Q: What does GW (G₀W₀@PBE) give for Ge1 Si3 (space group #160) (ε_biax = -1.2% in the (0001) plane)?
A: The calculated band gap E_g is 0.9 eV.

Task: estimate the PW91 result for Br4 Li1 Na3 (space group #215).
Answer: bulk modulus K 14 GPa

Q: What does DFT (PBE) give for fluorite-type nickel disilicide (+1.5% biaxial (001) strain at constant perpendicular cell length)?
A: The average distance from each atom to its closest neighbor is 2.381 Å, the shortest Si nearest-neighbour distance is 2.381 Å and the d_max from Si to its first coordination shell is 2.381 Å.

Task: estimate the r2SCAN meta-GGA result for a 2D sheet of Pt1 S4 Sn1.
Answer: harmonic mean of the directional hole effective masses 0.475 m_e

Q: What does optB88-vdW give for I-gold monobromide (ε_biax = +1.5% in the (001) plane)?
A: The harmonic mean of the directional hole effective masses is 0.511 m_e, the strain-induced change in total energy is 0.896 meV per atom and the average in-plane stress (tensile positive) is 0.321 GPa.

Q: What does MS2 give for Cr2 Hf1 Mo4 Nb1 (space group #123) (remark: doubtful: the average over energy may be far from the value at the Fermi level itself, and can even change the other way)?
A: The electronic DOS in a window of about ±0.2 eV centered on the Fermi energy is 0.704 states/eV per atom.

Task: estimate the RPBE result for Al1 P3 Sc2 (space group #187) (at 2.5 gigapascals).
Answer: electronic DOS in a window of about ±0.2 eV centered on the Fermi energy 0.181 states/eV per atom

Task: estimate the DFT (PBE) result for Cr4 Er3 Pd8 (space group #225).
Answer: V/N 17 Å³/atom